Calculated properties

- low-density amorphous InGaZnO4 (5.24 g/cm³), Ga atom (neighbours O at 1.80, 1.82, 1.91 and 1.92 Å; nearest metal In at 3.10 Å; 4.67 Å from the defect) at an O vacancy (charge +1; the missing O was bonded to 1 In, 1 Ga and 2 Zn; nearest metals In at 1.9 Å, Zn at 2.3 Å, Zn at 2.4 Å, Ga at 2.7 Å and Zn at 3.6 Å): r²SCAN (remark: not checked against measurements; a learned potential made the glass; this method's Ga and In couplings were 30 to 70% too small in two measured radicals; the isotropic part lacks core polarization; this form is never the stable one in HSE06) ⁶⁹Ga Fermi-contact hyperfine constant 93.3 MHz, smallest-magnitude principal value of the ⁶⁹Ga hyperfine tensor 90.1 MHz, principal ⁶⁹Ga hyperfine coupling constant of intermediate magnitude 90.6 MHz, largest-magnitude principal component of the gallium-69 hyperfine interaction 99.3 MHz
- non-crystalline Ga2O3, Ga atom (neighbours O at 1.88, 1.92 and 1.93 Å; nearest metal Ga at 3.06 Å; 1.87 Å from the defect) with the most spin in its sphere at an O vacancy (charge +1; the missing O was bonded to 3 Ga; nearest metals Ga at 1.9 Å, Ga at 2.4 Å, Ga at 3.0 Å, Ga at 3.2 Å and Ga at 3.7 Å): HSE06 on r²SCAN geometries (remark: not checked against measurements; a learned potential made the glass; this method's Ga and In couplings were 30 to 70% too small in two measured radicals; the isotropic part lacks core polarization; this form is never the stable one in HSE06) ⁶⁹Ga Fermi-contact hyperfine constant 4000 MHz, smallest-magnitude principal value of the ⁶⁹Ga hyperfine tensor 3919 MHz, principal ⁶⁹Ga hyperfine coupling constant of intermediate magnitude 3921 MHz, largest-magnitude principal component of the gallium-69 hyperfine interaction 4160 MHz
- amorphous Ga-Zn mixed oxide with a molar Ga-to-Zn ratio of 5:1, Ga atom (neighbours O at 1.86, 1.91 and 1.91 Å; H at 1.95 Å; nearest metal Ga at 2.96 Å; 1.69 Å from the defect) with the most spin in its sphere at an O vacancy holding one H (charge 0; as H on metal; the missing O was bonded to 3 Ga; nearest metals Ga at 1.7 Å, Ga at 2.2 Å, Ga at 2.3 Å, Zn at 3.2 Å and Ga at 3.5 Å): HSE06 on r²SCAN geometries (remark: not checked against measurements; a learned potential made the glass; this method's Ga and In couplings were 30 to 70% too small in two measured radicals; the isotropic part lacks core polarization; this form is never the stable one in HSE06) ⁶⁹Ga Fermi-contact hyperfine constant 2810 MHz, smallest-magnitude principal value of the ⁶⁹Ga hyperfine tensor 2747 MHz, principal ⁶⁹Ga hyperfine coupling constant of intermediate magnitude 2749 MHz, largest-magnitude principal component of the gallium-69 hyperfine interaction 2932 MHz
- amorphous In-Ga mixed oxide with a molar In-to-Ga ratio of 1:1, Ga atom (neighbours O at 1.82, 1.85, 1.88 and 1.94 Å; nearest metal Ga at 2.94 Å; 4.19 Å from the defect) at interstitial H (charge 0; as H on metal; nearest metals Ga at 1.9 Å, Ga at 2.5 Å, In at 2.7 Å, Ga at 2.7 Å and In at 2.7 Å): HSE06 on r²SCAN geometries (remark: a learned potential made the glass; this method's Ga and In couplings were 30 to 70% too small in two measured radicals; the isotropic part lacks core polarization; this form is never the stable one in HSE06) ⁶⁹Ga Fermi-contact hyperfine constant 39.7 MHz, smallest-magnitude principal value of the ⁶⁹Ga hyperfine tensor 36.7 MHz, principal ⁶⁹Ga hyperfine coupling constant of intermediate magnitude 36.8 MHz, largest-magnitude principal component of the gallium-69 hyperfine interaction 45.5 MHz
- amorphous Ga-Zn mixed oxide with a molar Ga-to-Zn ratio of 2:1, Ga atom (neighbours O at 1.82, 1.84 and 1.88 Å; nearest metal Ga at 2.74 Å; 1.58 Å from the defect) with the most spin in its sphere at an O vacancy (charge +1; the missing O was bonded to 3 Ga; nearest metals Ga at 1.6 Å, Ga at 1.9 Å, Ga at 2.1 Å, Zn at 3.2 Å and Ga at 3.2 Å): LAK on r²SCAN geometries (remark: not checked against measurements; a learned potential made the glass; the isotropic part lacks core polarization; this form is never the stable one in HSE06) ⁶⁹Ga Fermi-contact hyperfine constant 1335 MHz, smallest-magnitude principal value of the ⁶⁹Ga hyperfine tensor 1275 MHz, principal ⁶⁹Ga hyperfine coupling constant of intermediate magnitude 1279 MHz, largest-magnitude principal component of the gallium-69 hyperfine interaction 1451 MHz
- amorphous In-Ga mixed oxide with a molar In-to-Ga ratio of 1:5, Ga atom (neighbours O at 1.84, 1.87, 1.90 and 1.98 Å; nearest metal In at 2.96 Å; 4.84 Å from the defect) at an O vacancy holding one H (charge 0; as H on metal; the missing O was bonded to 3 Ga; nearest metals Ga at 1.6 Å, Ga at 1.9 Å, Ga at 2.3 Å, Ga at 3.4 Å and Ga at 3.6 Å): LAK on r²SCAN geometries (remark: not checked against measurements; a learned potential made the glass; the isotropic part lacks core polarization; this form is never the stable one in HSE06) ⁶⁹Ga Fermi-contact hyperfine constant 62.0 MHz, smallest-magnitude principal value of the ⁶⁹Ga hyperfine tensor 54.0 MHz, principal ⁶⁹Ga hyperfine coupling constant of intermediate magnitude 55.0 MHz, largest-magnitude principal component of the gallium-69 hyperfine interaction 75.0 MHz
- amorphous multicomponent oxide with In, Ga and Zn cations in a mole ratio of 1:4:1, Ga atom (neighbours O at 1.81, 1.88, 1.90 and 1.95 Å; nearest metal Ga at 2.75 Å; 2.08 Å from the defect) at an O vacancy (charge +1; the missing O was bonded to 3 Ga; nearest metals Ga at 1.7 Å, Ga at 2.0 Å, Ga at 2.1 Å, Ga at 2.8 Å and Ga at 3.4 Å): r²SCAN (remark: not checked against measurements; a learned potential made the glass; this method's Ga and In couplings were 30 to 70% too small in two measured radicals; the isotropic part lacks core polarization; this form is never the stable one in HSE06) ⁶⁹Ga Fermi-contact hyperfine constant 86.2 MHz, smallest-magnitude principal value of the ⁶⁹Ga hyperfine tensor 78.8 MHz, principal ⁶⁹Ga hyperfine coupling constant of intermediate magnitude 81.0 MHz, largest-magnitude principal component of the gallium-69 hyperfine interaction 98.8 MHz
- amorphous multicomponent oxide with In, Ga and Zn cations in a mole ratio of 1:3:2, Ga atom (neighbours O at 1.82, 1.85, 1.94 and 1.94 Å; nearest metal Zn at 2.94 Å; 7.2 Å from the defect) at an O vacancy (charge +1; the missing O was bonded to 2 Ga and 1 Zn; nearest metals Zn at 2.0 Å, Ga at 2.3 Å, Ga at 2.4 Å, Ga at 3.0 Å and In at 3.4 Å): r²SCAN (remark: not checked against measurements; a learned potential made the glass; this method's Ga and In couplings were 30 to 70% too small in two measured radicals; the isotropic part lacks core polarization; this form is never the stable one in HSE06) ⁶⁹Ga Fermi-contact hyperfine constant 50.5 MHz, smallest-magnitude principal value of the ⁶⁹Ga hyperfine tensor 48.8 MHz, principal ⁶⁹Ga hyperfine coupling constant of intermediate magnitude 48.9 MHz, largest-magnitude principal component of the gallium-69 hyperfine interaction 53.9 MHz
- amorphous Ga-Zn oxide (Ga:Zn = 1:5), Ga atom (neighbours O at 1.83, 1.86, 1.86 and 1.89 Å; nearest metal Zn at 2.91 Å; 5.05 Å from the defect) at an O vacancy (charge +1; the missing O was bonded to 4 Zn; nearest metals Zn at 1.8 Å, Zn at 2.3 Å, Zn at 2.5 Å, Zn at 2.7 Å and Zn at 3.1 Å): LAK on r²SCAN geometries (remark: not checked against measurements; a learned potential made the glass; it may ionize in a larger cell; the isotropic part lacks core polarization; this form is never the stable one in HSE06) ⁶⁹Ga Fermi-contact hyperfine constant 83.7 MHz, smallest-magnitude principal value of the ⁶⁹Ga hyperfine tensor 80.4 MHz, principal ⁶⁹Ga hyperfine coupling constant of intermediate magnitude 80.6 MHz, largest-magnitude principal component of the gallium-69 hyperfine interaction 90.1 MHz
- amorphous multicomponent oxide with In, Ga and Zn cations in a mole ratio of 2:3:1, Ga atom (neighbours O at 1.86, 1.87 and 1.93 Å; nearest metal Ga at 3.04 Å; 1.7 Å from the defect) with the most spin in its sphere at an O vacancy (charge +1; the missing O was bonded to 1 In and 2 Ga; nearest metals Ga at 1.7 Å, In at 2.1 Å, Ga at 2.6 Å, Ga at 2.6 Å and Ga at 3.4 Å): HSE06 on r²SCAN geometries (remark: not checked against measurements; a learned potential made the glass; this method's Ga and In couplings were 30 to 70% too small in two measured radicals; the isotropic part lacks core polarization; this form is never the stable one in HSE06) ⁶⁹Ga Fermi-contact hyperfine constant 2575 MHz, smallest-magnitude principal value of the ⁶⁹Ga hyperfine tensor 2501 MHz, principal ⁶⁹Ga hyperfine coupling constant of intermediate magnitude 2504 MHz, largest-magnitude principal component of the gallium-69 hyperfine interaction 2719 MHz
- amorphous Ga-Zn mixed oxide with a molar Ga-to-Zn ratio of 1:1, Ga atom (neighbours O at 1.84, 1.87 and 1.98 Å; nearest metal Ga at 2.86 Å; 1.95 Å from the defect) with the most spin in its sphere at an O vacancy holding one H (charge 0; as H on metal; the missing O was bonded to 2 Ga and 1 Zn; nearest metals Ga at 1.6 Å, Ga at 2.0 Å, Zn at 2.2 Å, Ga at 3.3 Å and Ga at 3.5 Å): r²SCAN (remark: not checked against measurements; a learned potential made the glass; it may ionize in a larger cell; this method's Ga and In couplings were 30 to 70% too small in two measured radicals; the isotropic part lacks core polarization; this form is never the stable one in HSE06) ⁶⁹Ga Fermi-contact hyperfine constant 3629 MHz, smallest-magnitude principal value of the ⁶⁹Ga hyperfine tensor 3559 MHz, principal ⁶⁹Ga hyperfine coupling constant of intermediate magnitude 3561 MHz, largest-magnitude principal component of the gallium-69 hyperfine interaction 3767 MHz